Compound; System; Functional; Remark; Energy of charge state q minus the mean energy of states q−1 and q+1 (q is never stable when positive) [eV]
non-crystalline InGaZnO4 formed by cooling at 3 kelvin per picosecond; "O vacancy (charge +1; the missing O was bonded to 1 In, 1 Ga and 1 Zn; nearest metals Ga at 1.9 Å, In at 2.1 Å, Zn at 2.2 Å, Ga at 3.6 Å and Ga at 3.7 Å)"; HSE06; "not checked against measurements; a learned potential made the glass"; 0.38